Simulation summary

r2SCAN+rVV10 predicts that Hf2TaC3 in C2/m, #12 (remark: doubtful: it includes the strain energy of another functional's geometry) has an energy relative to the C2/m order with 50% unlike pairs of -1.867 meV/atom.
TPSS predicts that Ta2Nb4C3 in Cm (remark: doubtful: it includes the strain energy of another functional's geometry) has an energy relative to the C2/m order with 50% unlike pairs of -0.723 meV/atom.
DFT (PBEsol) predicts that AlSc2N3 in C2/m, #12 (remark: doubtful: it includes the strain energy of another functional's geometry) has an energy relative to the C2/m order with 50% unlike pairs of -46.77 meV/atom.
vdW-DF2 predicts that In5Al3N8 in P1, #1 (remark: doubtful: it includes the strain energy of another functional's geometry) has an energy relative to the C2/m order with 50% unlike pairs of -443.1 meV/atom.